Computed values

r²SCAN predicts that FNaO12P3Sr3Y (P-3) has a modulus of rigidity of 40.6 GPa, an E of 105 GPa, a Poisson ratio (ν) of 0.29, a density ρ of 4.03 g/cc, a K of 81.9 GPa and a universal anisotropy factor A_U of 0.42.
r2SCAN+rVV10 gives C13H12Cl2N4OPb (P-1) a modulus of rigidity of 7.7 GPa, an E of 20.4 GPa, a Poisson ratio (ν) of 0.33, a density ρ of 2.41 g/cc, a K of 16.5 GPa and a universal anisotropy factor A_U of 5.3.
r²SCAN predicts that MgRh3 (Imm2) has a modulus of rigidity of 93.2 GPa, an E of 242 GPa, a Poisson ratio (ν) of 0.30, a density ρ of 9.79 g/cc, a K of 203 GPa and a universal anisotropy factor A_U of 0.25.
r²SCAN gives CaO6Pb2U (P21/c) a modulus of rigidity of 35.9 GPa, an E of 88.0 GPa, a Poisson ratio (ν) of 0.23, a density ρ of 8.32 g/cc, a K of 50.9 GPa and a universal anisotropy factor A_U of 0.34.
r²SCAN predicts that Ir2ScY2 (C2/m) has a modulus of rigidity of 29.5 GPa, an E of 81.0 GPa, a Poisson ratio (ν) of 0.37, a density ρ of 9.22 g/cc, a K of 105 GPa and a universal anisotropy factor A_U of 0.71.
r²SCAN predicts that La3Fe2Cu2Si4 (Immm) has a modulus of rigidity of 54.0 GPa, an E of 136 GPa, a Poisson ratio (ν) of 0.26, a density ρ of 5.97 g/cc, a K of 92.3 GPa and a universal anisotropy factor A_U of 0.09.
r²SCAN gives Ge4Sc5 (C2/m) a modulus of rigidity of 60.7 GPa, an E of 149 GPa, a Poisson ratio (ν) of 0.23, a density ρ of 4.83 g/cc, a K of 90.0 GPa and a universal anisotropy factor A_U of 0.32.
r²SCAN gives Ge3Y4Zn (Pmm2) a modulus of rigidity of 53.8 GPa, an E of 132 GPa, a Poisson ratio (ν) of 0.22, a density ρ of 5.75 g/cc, a K of 79.5 GPa and a universal anisotropy factor A_U of 0.47.
r²SCAN predicts that SrCuInS3 (P21/m) has a modulus of rigidity of 31.0 GPa, an E of 79.0 GPa, a Poisson ratio (ν) of 0.27, a density ρ of 4.61 g/cc, a K of 57.5 GPa and a universal anisotropy factor A_U of 0.31.
r2SCAN+rVV10 gives As2Sb3SeY6 (C2/m) a modulus of rigidity of 49.0 GPa, an E of 121 GPa, a Poisson ratio (ν) of 0.23, a density ρ of 5.82 g/cc, a K of 74.4 GPa and a universal anisotropy factor A_U of 0.76.
r²SCAN predicts that Rh6SbW (P4/mmm) has a modulus of rigidity of 133 GPa, an E of 340 GPa, a Poisson ratio (ν) of 0.28, a density ρ of 13.1 g/cc, a K of 254 GPa and a universal anisotropy factor A_U of 0.15.
r²SCAN gives Sr8Ga7 (P213) a modulus of rigidity of 21.4 GPa, an E of 52.3 GPa, a Poisson ratio (ν) of 0.22, a density ρ of 4.10 g/cc, a K of 31.2 GPa and a universal anisotropy factor A_U of 0.00.